Calculated properties

formula, symmetry, system, experiment, method, result
AlInSiS₄, "Fdd2, orthorhombic", -, -, DFT-r2SCAN, crystallographic density D_x 2.82 g/cc; E_compound − E_competing phases 38 meV/atom; cohesive energy 4.07 eV atom⁻¹
NH3F, R-3m, -, -, r2SCAN+rVV10, crystallographic density D_x 1.52 g/cc; E_compound − E_competing phases 129 meV/atom; cohesive energy 3.43 eV atom⁻¹
WTe, "P6₃/m, hexagonal", -, -, r2SCAN+rVV10, crystallographic density D_x 9.48 g/cc; E_compound − E_competing phases 55 meV/atom; cohesive energy 5.48 eV atom⁻¹; total density of states (TDOS) at E_F 0.55 per eV per atom
AuCaSb, "P6₃/mmc, hexagonal", -, -, DFT-r2SCAN, crystallographic density D_x 7.75 g/cc; cohesive energy 3.60 eV atom⁻¹; total density of states (TDOS) at E_F 0.04 per eV per atom
Ti3Os, Pm-3n, -, -, DFT-r2SCAN, crystallographic density D_x 8.87 g/cc; cohesive energy 5.86 eV atom⁻¹; total density of states (TDOS) at E_F 1.124 per eV per atom
K₂SiAs₂, "Ibam, orthorhombic", -, -, r2SCAN+rVV10, crystallographic density D_x 2.94 g/cc; cohesive energy 3.14 eV atom⁻¹
TiCaN₂, "P6₃/mmc, hexagonal", -, -, r2SCAN+rVV10, crystallographic density D_x 4.23 g/cc; E_compound − E_competing phases 34 meV/atom; cohesive energy 5.84 eV atom⁻¹
Lu2Ir2Al, Immm, -, -, r2SCAN+rVV10, crystallographic density D_x 13.35 g/cc; E_compound − E_competing phases -4 meV/atom; cohesive energy 6.65 eV atom⁻¹; total density of states (TDOS) at E_F 0.38 per eV per atom
iodine trichloride (ICl₃), "P1̄, triclinic", -, density 3.11 g/cm³ (298 K), r2SCAN+D4, crystallographic density D_x 3.15 g/cc; E_compound − E_competing phases -76 meV/atom
TaZrC₂, "R3̄m, rhombohedral", -, -, DFT-r2SCAN, crystallographic density D_x 10.26 g/cc; E_compound − E_competing phases -18 meV/atom; cohesive energy 8.12 eV atom⁻¹; total density of states (TDOS) at E_F 0.27 per eV per atom
ZnBe(CN2)2, C222, -, -, rev-vdW-DF2, crystallographic density D_x 2.86 g/cc
SnGa₂O₄, "Ama2, orthorhombic", without spin polarization, -, DFT-r2SCAN, crystallographic density D_x 5.18 g/cc; cohesive energy 4.68 eV atom⁻¹
Ag3Sb, Pmm2, -, density 9.74 g/cm³ (dyscrasite), DFT-r2SCAN, crystallographic density D_x 9.38 g/cc; E_compound − E_competing phases 115 meV/atom; cohesive energy 2.67 eV atom⁻¹; total density of states (TDOS) at E_F 0.28 per eV per atom
VCu₂LiS₄, "P4̄2m, tetragonal", -, -, DFT-r2SCAN, crystallographic density D_x 3.13 g/cc; E_compound − E_competing phases 13 meV/atom; cohesive energy 4.12 eV atom⁻¹
Ca₂La₂O₇B₂F₂, "P6̄2m, hexagonal", -, -, DFT-r2SCAN, crystallographic density D_x 4.57 g/cc; E_compound − E_competing phases 65 meV/atom; cohesive energy 6.54 eV atom⁻¹
Sc6RuSb2, P-62m, -, -, DFT-PBE, crystallographic density D_x 5.05 g/cc; E_compound − E_competing phases -12 meV/atom; cohesive energy 4.78 eV atom⁻¹; total density of states (TDOS) at E_F 1.09 per eV per atom
V₂BaK₄S₈, "Ibam, orthorhombic", -, -, r2SCAN+rVV10, crystallographic density D_x 2.69 g/cc; E_compound − E_competing phases -8 meV/atom; cohesive energy 4.20 eV atom⁻¹
NbS₂Cl₂, "C2/m, monoclinic", -, "density 3.45 g/cm³ (monoclinic, X-ray density)", vdW-DF3-opt2, crystallographic density D_x 3.55 g/cc; E_compound − E_competing phases -39 meV/atom
AlLi₂F₅, "Immm, orthorhombic", -, -, DFT-r2SCAN, crystallographic density D_x 2.58 g/cc; cohesive energy 4.91 eV atom⁻¹
LiAlC₂N₄, "Pbcn, orthorhombic", -, -, DFT-r2SCAN, crystallographic density D_x 2.40 g/cc; E_compound − E_competing phases -5 meV/atom; cohesive energy 5.60 eV atom⁻¹
lithium tetrasilicate (Li₂Si₄O₉), "P4₂, tetragonal", -, -, r2SCAN+rVV10, crystallographic density D_x 2.42 g/cc; cohesive energy 6.10 eV atom⁻¹
wurtz-stannite CdLi₂GeO₄, -, -, -, DFT-PBE, crystallographic density D_x 4.50 g/cc; E_compound − E_competing phases -36 meV/atom; cohesive energy 4.29 eV atom⁻¹
zirconium thallium carbide (Zr₂TlC), "P6₃/mmc, hexagonal", -, "density 9.17 g/cm³ (M2AX (211 MAX phase), theoretical density from lattice parameters)", DFT-r2SCAN, crystallographic density D_x 8.93 g/cc; cohesive energy 6.02 eV atom⁻¹; total density of states (TDOS) at E_F 0.28 per eV per atom
ZrAsSe, "P4/nmm, tetragonal", -, -, DFT-r2SCAN, crystallographic density D_x 6.83 g/cc; E_compound − E_competing phases 89 meV/atom; cohesive energy 4.89 eV atom⁻¹; total density of states (TDOS) at E_F 0.36 per eV per atom
In₂(C₂O₄)(SeO₃)₂·4H₂O, "P1̄, triclinic", -, -, r2SCAN+rVV10, crystallographic density D_x 3.63 g/cc; E_compound − E_competing phases 37 meV/atom; cohesive energy 4.24 eV atom⁻¹
cubic lithium sulfide, -, -, "density 1.63 g/cm³ (fluorite, X-ray), cohesive energy 247.9 kcal/mol (experimental atomization energy per formula unit)", r2SCAN+rVV10, crystallographic density D_x 1.67 g/cc; E_compound − E_competing phases -793 meV/atom; cohesive energy 3.62 eV atom⁻¹
demicheleite-(I) (bismuth sulfoiodide), -, -, density 6.6 g/cm³ (paraelectric phase I), r2SCAN+rVV10, crystallographic density D_x 6.60 g/cc; E_compound − E_competing phases -21 meV/atom; cohesive energy 2.86 eV atom⁻¹
Ag₂MgSb, "Cmcm, orthorhombic", -, -, DFT-r2SCAN, crystallographic density D_x 7.27 g/cc; cohesive energy 2.67 eV atom⁻¹; total density of states (TDOS) at E_F 0.286 per eV per atom
TiCu₃Te₄, "P4̄3m, cubic", -, -, r2SCAN+rVV10, crystallographic density D_x 6.17 g/cc; E_compound − E_competing phases 10 meV/atom; cohesive energy 3.79 eV atom⁻¹; total density of states (TDOS) at E_F 0.86 per eV per atom
PtPdMo, "Imm2, orthorhombic", -, -, DFT-r2SCAN, crystallographic density D_x 14.71 g/cc; E_compound − E_competing phases -2 meV/atom; cohesive energy 5.38 eV atom⁻¹; total density of states (TDOS) at E_F 0.65 per eV per atom
Cs2SnO3, Cmcm, -, -, DFT-r2SCAN, crystallographic density D_x 5.60 g/cc; E_compound − E_competing phases -51 meV/atom; cohesive energy 3.94 eV atom⁻¹
GaScO₃, "R3c, rhombohedral", -, -, DFT-r2SCAN, crystallographic density D_x 5.10 g/cc; E_compound − E_competing phases 57 meV/atom; cohesive energy 5.99 eV atom⁻¹